GGA-PBEsol predicts that Cd3HgSeTe3 (R3m) has a shear modulus (Hill average) of 14.05 GPa, a Young's modulus (Hill average) of 38.02 GPa, an elastic constant C11 of 66.39 GPa, an elastic constant C12 of 34.07 GPa, an elastic constant C13 of 29.60 GPa and an elastic constant C33 of 69.67 GPa. HSE06 hybrid DFT predicts that CsRb4I4Cl (Immm) has a mean distance from Cl to its 6 nearest neighbours of 3.558 Å. BLYP predicts that Ca4SbTe2Cl (I4/mmm) has a calculated smallest direct gap of 1.308 eV. rVV10 predicts that Mn2F3I (Cm) (remark: not the ground state) has a lowest optical phonon at the zone centre (negative if imaginary) of -43.36 cm⁻¹. evGW0@r2SCAN gives Ca4SrO5 (I4/m) a calculated band gap of 6.05 eV. r2SCAN+rVV10 gives GeC2N2S2 (P-1) (at the lattice parameters of SnC2N2S2) (remark: without LO-TO splitting) a highest zone-center phonon frequency of 2139 cm-1. optB88-vdW gives Pb4SnSe3Te2 (R3m) (remark: doubtful: it includes the strain energy of another functional's geometry) a formation energy of -0.50 eV/atom. GGA-PBEsol predicts that Zr4GeC2As (P-6m2) (remark: without LO-TO splitting) has a highest zone-center phonon frequency of 545 cm-1. PET-OMAD-S (machine-learned potential) gives YAgSe2 (P3m1) a volume of 25.3 Å³/atom. PET-OMAD-S (machine-learned potential) predicts that K2Li2SeTe (P4mm) has a volume of 26.4 Å³/atom. PET-OMat-S (machine-learned potential) gives ScCo2Hf (Fm-3m) (remark: without LO-TO splitting) a highest zone-center phonon frequency of 247 cm-1. SevenNet-l3i5 (machine-learned potential) predicts that Ba3SrCu4Sb4 (C2/m) has a bulk modulus of 42 GPa. DFT-LDA gives AlNbO4 (F-43m) (remark: doubtful) a hole mass (harmonic mean over directions) of 2.254 m_e. TASK gives Li3H2F (P-3m1) (remark: doubtful) a hole mass (harmonic mean over directions) of 1.112 m_e. GGA-PBEsol gives Cs2NaTaTeSe3 (Cm) a static dielectric constant of 8.3. PBEsol0+SOC predicts that Mg2Cd2STe3 (Pmm2) (remark: without LO-TO splitting) has a highest zone-center phonon frequency of 334 cm-1.